Calculated properties

crystal  space group  system  functional  remark  result
an extra Cl atom in amorphous Ru50Ta50  -  in one cell, at the highest saddle of the easiest endless path, with nearby atoms Ta 2.32, Ta 2.33, Ru 2.48, Ta 2.48, Ru 2.59, Ta 2.71 Å away, without zero-point energy  r²SCAN  not checked against measurements; for H in metallic glasses such barriers are mostly above the measured ones; a learned potential made the glass  energy barrier to permeation per permeating atom measured from gas-phase Cl$_2$ 3.04 eV; energy barrier to diffusion E$_{diff}$ 2.23 eV
HfO$_2$ with the monoclinic P21/c structure and dual cation substitution by Y (6.25%) and Nb (6.25%)  -  cell and ions relaxed to zero stress, single Hf$_{28}$Y$_2$Nb$_2$O$_{64}$ SQS cell  HSE06 on r2SCAN+rVV10 geometries  not checked against measurements  total energy difference with respect to the polar Pca2_1 polymorph -61.0 meV per formula unit
gaseous Zr(NMe2)  -  name: (dimethylamido)zirconium  CCSD(T)//ωB97X-D3(BJ)  not checked against measurements; a ground state's spin is unsure  ionization energy without geometry relaxation 5.94 eV; adiabatic ionisation potential (AIP) for forming the rearranged cation 5.88 eV; E(neutral) − E(anion) with both at the neutral equilibrium geometry 0.28 eV; adiabatic electron affinity (AEA) 0.42 eV
a-InGaZnO$_4$ at a low density of 5.53 g/cm³  -  O atom (bonded to 1 In and 2 Ga at 1.84 to 2.11 Å), melt-quench model no. 8, without defects  r2SCAN with semicore states  such values missed their lab check; a learned potential made the glass  ¹⁷O quadrupolar coupling constant C_Q 5.34 MHz
amorphous In-Zn oxide (In:Zn = 5:1)  -  O atom (bonded to 4 In; 3.12 Å from the defect) at an O vacancy (charge 0; the missing O was bonded to 4 In; nearest metals In at 2.0 Å, In at 2.1 Å, In at 2.3 Å, In at 2.4 Å and In at 3.5 Å)  HSE06 on r2SCAN geometries  such values missed their lab check; a learned potential made the glass; it may ionize in a larger cell; the sign means little, as η is near 1  ¹⁷O quadrupolar coupling constant C_Q 1.18 MHz
decomposition step of surface-bound cyclic CCCH$_2$CH$_2$CCHCH$_2$CH$_2$ to cyclic CCCH$_2$CH$_2$CCCH$_2$CH$_2$ plus adsorbed H on Ir(211)  -  -  harmonic transition-state theory on optB88-vdW//rev-vdW-DF2  the same calculation in rev-vdW-DF2 missed its lab check on barriers; a much lower path may exist  log10 of the forward rate constant in s⁻¹ at 200 °C -0.5; log10 of the forward rate constant in s⁻¹ at 300 °C 2.1; log10 of the forward rate constant in s⁻¹ at 400 °C 3.9; log10 k$_b$ (s⁻¹ per site, unit coverages) at 300 °C 2.7
clean TiN(100) surface  -  reaction [C2H5O]* + MoO2Cl2 → Cl* + [C2H5O]MoO2Cl at a full inhibitor layer of ethanol (bound by EtOH → C2H5O* + ½ H2; 6.7 per nm²), simulation cell cross-section 1.78 nm²  r2SCAN+rVV10  -  Mo–O distance between the reacting atoms in the transition state 3.02 Å; Cl–Ti distance between the reacting atoms in the transition state 2.59 Å; Mo–Cl distance between the reacting atoms in the transition state 2.46 Å
monoclinic HfO$_2$  -  nearest-neighbor Zr$_{\mathrm{Hf}}$–v$_{\mathrm{O}}$ pair, charge state 0, at the O site coordinated by 4 Hf at 2.14–2.25 Å  r²SCAN  such values missed their lab check, which had only other elements; the frozen core may make Hf's shifts 10 to 20% too large  initial-state Hf 4f core-level shift ΔE$_B$ with respect to the perfect crystal for the atom at 2.6 Å from the defect centre -0.11 eV; initial-state Hf 4f core-level binding-energy shift relative to the perfect crystal (single atom 2.7 Å from the defect center, lower value of the 2 inequivalent sites at that distance) -0.31 eV; Hf 4f BE shift vs. defect-free bulk in the initial-state approximation (single atom 2.7 Å from the defect centre, higher-valued of 2 environments at this distance) -0.11 eV; initial-state Hf 4f core-level shift ΔE$_B$ with respect to the perfect crystal for the atom at 3.8 Å from the defect centre -0.02 eV
pair of neutral Te and W atoms in vacuum  -  zero of energy at infinitely separated atoms, lowest electronic state obtained  scalar-relativistic CCSD(T)  not checked against measurements; lacks spin-orbit coupling, which matters here  two-body interaction energy at 1.1 Å separation 195.2 eV; two-body interaction energy at 1.2 Å separation 128.0 eV; two-body interaction energy at 1.3 Å separation 84.80 eV; two-body interaction energy at 1.4 Å separation 56.69 eV; two-body interaction energy at 1.5 Å separation 37.06 eV; two-body interaction energy at 1.6 Å separation 22.91 eV
pair of neutral Sb and Ta atoms in vacuum  -  lowest state found, φ defined by V(r) = (Z_1Z_2e²/4πε_0r)φ(r)  scalar-relativistic r2SCAN  not checked against measurements  screening function φ(0.9 Å) 0.00753; screening function φ(1 Å) 0.00532
initially bare wurtzite ZnO(10-10), after replacing 3.0 O per nm² by 2 Br each  -  1.34 nm² cell  r2SCAN+rVV10  a rebuilt layer, which a real surface needn't reach  vacuum level shift relative to the unmodified surface, referenced to the electrostatic potential deep in the slab 0.61 eV
ZrF$_4$ + SiH$_4$ → Zr(SiH$_3$)F$_3$ + HF (silylation, gas phase)  -  -  ωB97X-D3(BJ)  -  reacting Zr-F bond length in reactant 1 1.90 Å; Mayer bond order of the reacting Zr-F bond in the first reactant 0.92; net charge on the Zr atom in reactant 1 by Hirshfeld partitioning 1.06 e; reacting H-Si bond distance in reactant 2 1.48 Å; Mayer bond index for the H-Si bond that reacts in the second reactant 0.96
tetragonal Al$_2$Cu  I4/mcm  Ti–Ti solute pair (both atoms on Al lattice sites), θ phase, 96-atom host supercell, pair separation 2.92 Å, lattice-site separation 2.85 Å, 2 common host neighbors  r²SCAN  not checked against measurements  E$_{bind}$ (> 0 attractive, < 0 repulsive) 0.148 eV
pristine AlN(10-10)  -  etch step ClF3(g) → ClF (on 1 N) + 2 F (each on 1 Al) (ClF3 breaking its Cl-F bond), supercell cross-section 0.93 nm²  r2SCAN+rVV10  -  zero-point energy difference, product minus isolated reactants -0.01 eV
gas-phase dissociative ionization e⁻ + SnH3Me → SnH2Me⁺ + H + 2 e⁻  -  -  r2SCAN-D4//ωB97X-D3(BJ)  not checked against measurements  thermochemical threshold E$_{th}$(0 K) 10.33 eV
bare (100)-oriented copper surface  -  ordered monolayer of the phosphonic acid C11H25O3P (R-PO(OH)2 → RPO3H* + ½ H2, R = undecyl), 5.26 × 10¹⁴ molecules/cm², 2 per cell  optB88-vdW on rev-vdW-DF2 geometries  not checked against measurements; a proton has passed between the heads, so the equation gives their average form  per-molecule reaction energy ΔE$_r$ (from the uncoated surface and gaseous reactant, ΔE$_r$ < 0 favorable) -3.07 eV
ferroelectric orthorhombic ZrO$_2$  -  Cu$_{\mathrm{i}}$ defect  r2SCAN with HSE06 band edges  a lower state may be missing; the carriers may be the host's own; a further charge may be stable  highest stable charge state 3 e; lower limit of the stable charge states -1 e
gas-phase dissociation WOCl4(NHMe2) → WCl4(NHMe2) + O  -  -  PBE0-D3(BJ)//ωB97X-D3(BJ)  not checked against measurements  bond dissociation energy D_0 5.59 eV
gaseous TiF  -  name: titanium monofluoride  ωB97M-V//ωB97X-D3(BJ)  -  Ti 4s weight in the excess-electron MO of the relaxed anion 80 %; fraction of the relaxed anion's excess-electron orbital outside the occupied free-atom shells 16 %; root-mean-square radius of the excess electron's orbital at the optimized anion geometry 2.6 Å
amorphous oxide with a metal composition of In:Ga:Zn = 4:2:3  -  O atom (bonded to 1 In, 1 Ga and 1 Zn; 3.96 Å from the defect) at an O vacancy (charge 0; the missing O was bonded to 1 In, 1 Ga and 1 Zn; nearest metals Ga at 1.5 Å, Zn at 1.6 Å, In at 2.1 Å, In at 3.2 Å and In at 3.4 Å)  r²SCAN  not checked against measurements; a learned potential made the glass; with the core hole its sign may differ  ΔE$_B$(O 1s, initial state) with respect to the pristine-film O average -0.09 eV; change in the atom's initial-state O 1s binding energy on introducing the defect 0.04 eV
bare β-Si3N4(0001)  -  S atom (in C2H5S; bonded to C, and to N and Si of the surface) of reacted EtSH (split into C2H5S (on N and Si) and H (on Si)), coverage 0.67 per nm²  r2SCAN on r2SCAN+rVV10 geometries  the surface is metastable, as it has a lower form; other products may be lower  ground-state partial charge on S from Bader analysis 0.27 e; S Bader charge (core-hole state, incl. hole charge) 0.15 e; Bader electrons gained by the adsorbate upon core-hole creation (overestimates the charge transfer) 0.76
the gas-phase ligand exchange TaI5 + SiH2Cl2 → TaHI4 + SiHCl2I  -  -  transition-state theory with Eckart tunneling on PW6B95-D3(BJ)//ωB97X-D3(BJ)  not checked against measurements  log₁₀[k$_∞$(100 °C)/(cm³ molec⁻¹ s⁻¹)] -22.9; log₁₀[k$_∞$(200 °C)/(cm³ molec⁻¹ s⁻¹)] -21.4; log₁₀[k$_∞$(300 °C)/(cm³ molec⁻¹ s⁻¹)] -20.4; log₁₀[k$_∞$(400 °C)/(cm³ molec⁻¹ s⁻¹)] -19.6
decomposition of surface-bound Mo(PF$_3$)$_5$ to surface-bound Mo(PF$_3$)$_4$ and PF$_3$ on silicon-terminated tetragonal MoSi$_2$(112)  -  -  optB88-vdW//rev-vdW-DF2  this method puts whole depositions too far uphill; the surface itself rearranges  energy change of the surface reaction, each species adsorbed on its own 0.20 eV
aqueous GeCl$_3$-OGeH$_3$ + HCl reaction (Ge–O cleavage, GeO$_2$ cluster model)  -  microsolvated by 3 additional H2O, c(preassociated etchant) = 1 mol/L, associative path  ωB97M-V/SMD//B3LYP-D4  this method missed its lab check  relative electronic energy of the product complex (separated reactants set to zero) -28.0 kJ/mol